Relaxed structures from a DFT study of Os (P63/mmc); in shear on (0001) along [2-1-10]

They can include metastable forms, forms that only their symmetry keeps from distorting, and reference structures, such as a clean host or a free molecule. Many lattices were held, and may come from another functional.

The crystal (Os), relaxed in r2SCAN with its shear strain held at 1.4% and its other strains free:
{"group": "C2/c", "cell": {"a": 2.738, "b": 4.743, "c": 4.318, "beta": 90.8}, "sites": [["Os", "4e", 0, 0.3334, 0.25]]}

The crystal (Os), relaxed in r2SCAN with its shear strain held at 3.5% and its other strains free:
{"group": "C2/c", "cell": {"a": 2.737, "b": 4.742, "c": 4.324, "beta": 92.0}, "sites": [["Os", "4e", 0, 0.3338, 0.75]]}

The crystal (Os), relaxed in r2SCAN with its shear strain held at 7% and its other strains free:
{"group": "C2/c", "cell": {"a": 2.735, "b": 4.741, "c": 4.346, "beta": 93.99}, "sites": [["Os", "4e", 0, 0.335, 0.75]]}

The crystal (Os), relaxed in r2SCAN with its shear strain held at 10.5% and its other strains free:
{"group": "C2/c", "cell": {"a": 2.732, "b": 4.739, "c": 4.381, "beta": 95.94}, "sites": [["Os", "4e", 0, 0.3373, 0.25]]}

The crystal (Os), relaxed in r2SCAN with its shear strain held at 14% and its other strains free:
{"group": "C2/c", "cell": {"a": 2.731, "b": 4.736, "c": 4.424, "beta": 97.85}, "sites": [["Os", "4e", 0, 0.3411, 0.75]]}

The crystal (Os), relaxed in r2SCAN with its shear strain held at 17.5% and its other strains free:
{"group": "C2/c", "cell": {"a": 2.729, "b": 4.73, "c": 4.477, "beta": 99.71}, "sites": [["Os", "4e", 0, 0.3466, 0.75]]}

The crystal (Os), relaxed in r2SCAN with its shear strain held at 21% and its other strains free:
{"group": "C2/c", "cell": {"a": 2.726, "b": 4.718, "c": 4.542, "beta": 101.51}, "sites": [["Os", "4e", 0, 0.3544, 0.25]]}

The crystal (Os), relaxed in r2SCAN with its shear strain held at 12.25% and its other strains free:
{"group": "C2/c", "cell": {"a": 2.731, "b": 4.737, "c": 4.402, "beta": 96.9}, "sites": [["Os", "4e", 0, 0.3391, 0.75]]}

The crystal (Os), relaxed in r2SCAN with its shear strain held at 15.56% and its other strains free:
{"group": "C2/c", "cell": {"a": 2.73, "b": 4.733, "c": 4.446, "beta": 98.69}, "sites": [["Os", "4e", 0, 0.3433, 0.25]]}

The crystal (Os), relaxed in PBEsol with its shear strain held at 1.4% and its other strains free:
{"group": "C2/c", "cell": {"a": 2.729, "b": 4.728, "c": 4.309, "beta": 90.8}, "sites": [["Os", "4e", 0, 0.3334, 0.25]]}

The crystal (Os), relaxed in PBEsol with its shear strain held at 3.5% and its other strains free:
{"group": "C2/c", "cell": {"a": 2.729, "b": 4.727, "c": 4.316, "beta": 92.0}, "sites": [["Os", "4e", 0, 0.3338, 0.75]]}

The crystal (Os), relaxed in PBEsol with its shear strain held at 7% and its other strains free:
{"group": "C2/c", "cell": {"a": 2.726, "b": 4.726, "c": 4.338, "beta": 93.99}, "sites": [["Os", "4e", 0, 0.3351, 0.25]]}

The crystal (Os), relaxed in PBEsol with its shear strain held at 10.5% and its other strains free:
{"group": "C2/c", "cell": {"a": 2.723, "b": 4.724, "c": 4.373, "beta": 95.94}, "sites": [["Os", "4e", 0, 0.3374, 0.75]]}

The crystal (Os), relaxed in PBEsol with its shear strain held at 14% and its other strains free:
{"group": "C2/c", "cell": {"a": 2.721, "b": 4.72, "c": 4.418, "beta": 97.85}, "sites": [["Os", "4e", 0, 0.3412, 0.25]]}

The crystal (Os), relaxed in PBEsol with its shear strain held at 17.5% and its other strains free:
{"group": "C2/c", "cell": {"a": 2.719, "b": 4.714, "c": 4.471, "beta": 99.71}, "sites": [["Os", "4e", 0, 0.3468, 0.75]]}

The crystal (Os), relaxed in PBEsol with its shear strain held at 21% and its other strains free:
{"group": "C2/c", "cell": {"a": 2.714, "b": 4.703, "c": 4.536, "beta": 101.5}, "sites": [["Os", "4e", 0, 0.3545, 0.75]]}

The crystal (Os), relaxed in PBEsol with its shear strain held at 12.25% and its other strains free:
{"group": "C2/c", "cell": {"a": 2.722, "b": 4.722, "c": 4.394, "beta": 96.9}, "sites": [["Os", "4e", 0, 0.3392, 0.75]]}

The crystal (Os), relaxed in PBEsol with its shear strain held at 15.45% and its other strains free:
{"group": "C2/c", "cell": {"a": 2.72, "b": 4.718, "c": 4.438, "beta": 98.63}, "sites": [["Os", "4e", 0, 0.3433, 0.75]]}

The crystal (Os), relaxed in RPBE with its shear strain held at 1.4% and its other strains free:
{"group": "C2/c", "cell": {"a": 2.765, "b": 4.789, "c": 4.362, "beta": 90.8}, "sites": [["Os", "4e", 0, 0.3334, 0.75]]}

The crystal (Os), relaxed in RPBE with its shear strain held at 3.5% and its other strains free:
{"group": "C2/c", "cell": {"a": 2.764, "b": 4.789, "c": 4.368, "beta": 92.0}, "sites": [["Os", "4e", 0, 0.3338, 0.75]]}

The crystal (Os), relaxed in RPBE with its shear strain held at 7% and its other strains free:
{"group": "C2/c", "cell": {"a": 2.762, "b": 4.787, "c": 4.391, "beta": 93.99}, "sites": [["Os", "4e", 0, 0.3351, 0.75]]}

The crystal (Os), relaxed in RPBE with its shear strain held at 10.5% and its other strains free:
{"group": "C2/c", "cell": {"a": 2.759, "b": 4.785, "c": 4.427, "beta": 95.94}, "sites": [["Os", "4e", 0, 0.3374, 0.75]]}

The crystal (Os), relaxed in RPBE with its shear strain held at 14% and its other strains free:
{"group": "C2/c", "cell": {"a": 2.758, "b": 4.782, "c": 4.472, "beta": 97.85}, "sites": [["Os", "4e", 0, 0.3412, 0.75]]}

The crystal (Os), relaxed in RPBE with its shear strain held at 17.5% and its other strains free:
{"group": "C2/c", "cell": {"a": 2.756, "b": 4.775, "c": 4.526, "beta": 99.71}, "sites": [["Os", "4e", 0, 0.3469, 0.25]]}

The crystal (Os), relaxed in RPBE with its shear strain held at 21% and its other strains free:
{"group": "C2/c", "cell": {"a": 2.753, "b": 4.763, "c": 4.592, "beta": 101.5}, "sites": [["Os", "4e", 0, 0.3547, 0.75]]}

The crystal (Os), relaxed in RPBE with its shear strain held at 12.25% and its other strains free:
{"group": "C2/c", "cell": {"a": 2.758, "b": 4.783, "c": 4.448, "beta": 96.9}, "sites": [["Os", "4e", 0, 0.3392, 0.75]]}

The crystal (Os), relaxed in RPBE with its shear strain held at 15.35% and its other strains free:
{"group": "C2/c", "cell": {"a": 2.757, "b": 4.779, "c": 4.491, "beta": 98.57}, "sites": [["Os", "4e", 0, 0.3433, 0.75]]}
